First-principles data

a crystal of ZnSe grown at anion share 0.31 and a temperature of 1000 °C, with nitrogen doping of 10^16.5 per cm³ was studied in VASP (PBEsol), where its log₁₀ of the valence-band hole concentration in cm⁻³ equals 16.53, its acceptor ionization energy E$_A$ equals 0.0820 eV, its log₁₀(compensating charge density/cm⁻³) equals 13.8 and its μ − μ$_{sat}$ equals -0.487 eV.
aluminum-doped 4H-SiC with a doping concentration of 10^20 cm⁻³, grown at 1900 °C, an anion share of 1 and a hydrogen pressure of 10^−1 bar was studied in our DFT code (r²SCAN) (remark: hydrogen from H2 or its compound with the anion, whichever gives it the lower chemical potential), where its log₁₀ of the valence-band hole concentration in cm⁻³ equals 19.40, its acceptor ionization energy E$_A$ equals 0.160 eV, its log₁₀(compensating charge density/cm⁻³) equals 15.04 and its μ − μ$_{sat}$ equals -0.369 eV.
Si, doped with 10^19.1 cm⁻³ B, grown at 1150 °C with 10^−2.5 bar of hydrogen, annealed at 400 °C was studied in HSE (25% exact exchange in Si, 33% in Ge) defect energies with mass action, where its log₁₀ of the valence-band hole concentration in cm⁻³ equals 19.10, its log₁₀ of the solute saturation concentration in cm⁻³ equals 19.59 and its μ − μ$_{sat}$ equals -0.207 eV.
Within our DFT code (r²SCAN), GaAs with 40% GaP, doped with 10^18.7 cm⁻³ Be, grown at 600 °C with anion share 0.7 is found to have a log₁₀ of the valence-band hole concentration in cm⁻³ of 18.70, a log₁₀(compensating charge density/cm⁻³) of 12.04 and a μ − μ$_{sat}$ of -0.397 eV.
Within our DFT code (r²SCAN), GaAs with a GaSb content of 50% and cadmium doping of 10^20.3 cm⁻³, for a growth temperature of 500 °C and an anion share of 0.8 is found to have a log₁₀ of the valence-band hole concentration in cm⁻³ of 20.30, a log₁₀ of the solute saturation concentration in cm⁻³ of 19.71 and a μ − μ$_{sat}$ of 0.251 eV.
Si_(1−x)Ge_x (x = 10%) doped with 10^15.2 cm⁻³ Ga and grown at 425 °C was studied in VASP (PBEsol), where its log₁₀ of the valence-band hole concentration in cm⁻³ equals 16.50 and its acceptor ionization energy E$_A$ equals 0.0334 eV.
GaAs with a GaSb content of 50% and germanium doping of 10^16.4 cm⁻³, for a growth temperature of 550 °C and an anion share of 0.3 was studied in VASP (PBEsol with hybrid band edges), where its log₁₀ of the valence-band hole concentration in cm⁻³ equals 16.50, its log₁₀(compensating charge density/cm⁻³) equals 12.11, its log₁₀ of the solute saturation concentration in cm⁻³ equals 19.71 and its μ − μ$_{sat}$ equals -0.850 eV.
Within HSE (33% exact exchange) defect energies in mass action, GaSb, doped with 10^20.27 cm⁻³ Be, grown at 700 °C with anion share 0.82 is found to have a log₁₀ of the valence-band hole concentration in cm⁻³ of 20.26, a log₁₀(compensating charge density/cm⁻³) of 18.33 and a μ − μ$_{sat}$ of 0.0303 eV.
Within VASP (PBEsol with hybrid band edges), a crystal of InP grown at anion share 0.65 and a temperature of 1000 °C, with magnesium doping of 10^19.25 per cm³ is found to have a log₁₀ of the valence-band hole concentration in cm⁻³ of 18.35, a log₁₀ of the solute saturation concentration in cm⁻³ of 19.32 and a μ − μ$_{sat}$ of -0.0129 eV.
diamond (C), doped with 10^20.37 cm⁻³ B, grown at 1700 °C was studied in VASP (PBEsol with hybrid band edges), where its log₁₀ of the valence-band hole concentration in cm⁻³ equals 19.10, its log₁₀ of the solute saturation concentration in cm⁻³ equals 19.76 and its μ − μ$_{sat}$ equals 0.462 eV.
Within HSE06 defect energies with mass action, WS2 with 25% MoS2, doped with 10^20.62 cm⁻³ Nb, grown at 1000 °C with anion share 1 and 10^−4 bar of hydrogen, annealed at 675 °C (remark: hydrogen from H2 or its compound with the anion, whichever gives it the lower chemical potential) is found to have a log₁₀ of the valence-band hole concentration in cm⁻³ of 20.62 and a μ − μ$_{sat}$ of 0.139 eV.
a crystal of GaAs grown at anion share 0.8 and a temperature of 900 °C, with zinc doping of 10^19.3 per cm³ was studied in VASP (PBEsol with hybrid band edges), where its log₁₀ of the valence-band hole concentration in cm⁻³ equals 19.29 and its μ − μ$_{sat}$ equals -0.477 eV.
germanium doped with 10^19.8 gallium atoms/cm³ and 10^18.4 antimony atoms/cm³ at a growth temperature of 850 °C was studied in VASP (PBEsol), where its log₁₀ of the valence-band hole concentration in cm⁻³ equals 19.78 and its log₁₀(compensating charge density/cm⁻³) equals 18.33.
Within VASP (PBEsol), WS2, doped with 10^20.5 cm⁻³ Nb, grown at 800 °C with anion share 0.88 is found to have a log₁₀ of the valence-band hole concentration in cm⁻³ of 20.50, an acceptor ionization energy E$_A$ of 0.110 eV, a log₁₀ of the solute saturation concentration in cm⁻³ of 20.80 and a μ − μ$_{sat}$ of -0.196 eV.
a crystal of GaP grown at anion share 0 and a temperature of 750 °C, with beryllium doping of 10^19 per cm³ was studied in VASP (PBEsol), where its log₁₀ of the valence-band hole concentration in cm⁻³ equals 19.00, its acceptor ionization energy E$_A$ equals 0.0392 eV, its log₁₀(compensating charge density/cm⁻³) equals 13.78 and its μ − μ$_{sat}$ equals -0.281 eV.
BN (cubic, dopant Si, dopant density 10^18.5/cm³, growth temp. 1100 °C, anion share 0) was studied in VASP (PBEsol) (remark: an upper limit), where its log₁₀ of the valence-band hole concentration in cm⁻³ equals 0.0000.